Simulation summary

Bi4Al3I13 (Cm); DFT-HSE06; calculated band gap: 1.78 eV
CoMnF6 (R-3); r2SCAN+U; volume: 11.8 Å³ per atom
BaSr2BN3 (P4/mmm); r2SCAN+rVV10; net magnetic moment: 0.00 μB per atom
zinc blende MnS; r2SCAN+rVV10 fit to orders, Monte Carlo; Néel temperature by the fit to orders: 197 K [measured: Néel temperature 110 K (β)]
Pd3Pb2S2 (I2_13, no. 199); DFT-r2SCAN; volume: 21.1 Å³ per atom
RbV2O4 (I4/mmm, no. 139); DFT-r2SCAN; volume: 15.8 Å³ per atom
Sc4Os7Ge6 (Im-3m, no. 229); DFT-PBE; density: 11.82 g/cm³; energy above competing phases: 39 meV/atom; cohesive energy: 6.17 eV/atom; states at Fermi level: 0.97 per eV per atom
AgAuTe2Se2 (P2/c, no. 13); DFT-HSE06; calculated band gap: 0.00 eV
K2SiP2 (Ibam, no. 72); DFT-HSE06; formation energy: -0.55 eV per atom
Rb4Th3O8 (R-3m, no. 166); DFT-PBE; density: 5.99 g/cm³; energy above competing phases: 146 meV/atom; cohesive energy: 5.77 eV/atom
YRh2B2C (I4/mmm, no. 139), nonmagnetic calculation; DFT-r2SCAN; formation energy: -0.67 eV per atom
Li3Pd (Fm-3m, no. 225); DFT-r2SCAN; density: 3.65 g/cm³; energy above competing phases: 4 meV/atom; cohesive energy: 2.47 eV/atom; states at Fermi level: 0.25 per eV per atom